First-principles data

We ran HSE (25% exact exchange, 33% in cubic BN) defect energies in mass action on BAs doped to 10^19.25 cm⁻³ with beryllium and grown at 900 °C with the anion chemical potential a fraction 1 of the way from the anion-poor to the anion-rich limit (remark: an upper limit) and found that its log10 of the compensating charge concentration in cm⁻³ is 12.
We ran r2SCAN+rVV10 on Na2Mg2Hf6Tc5 (I4/mmm) (remark: metallic, and in good metals electrons carry most of the heat) and found that its Debye-averaged speed of sound is 2.04 km/s, its longitudinal sound velocity along the fastest direction is 4.76 km/s, its slowest speed of sound in any crystal direction is 1.46 km/s, its characteristic acoustic impedance of the polycrystalline material is 31.7 MRayl and its Cahill–Watson–Pohl κ$_{L}$,min at T = 300 K is 0.53 W m-1 K-1.